DFT results

When Li interstitial in a-In2O3 (in the +1 charge state, mean over the most stable site of each cell) is calculated with r2SCAN (remark: this method missed its lab check; a learned potential made the glass), the nearest-neighbor distance of Li is 1.82 Å.

When an extra Li atom in H-free amorphous silicon oxycarbide with 9% C (in the +1 charge state, mean over the most stable site of each cell) is calculated with r2SCAN (remark: this method missed its lab check; the glass is a bond-switching model), the nearest-neighbor distance of Li is 1.93 Å.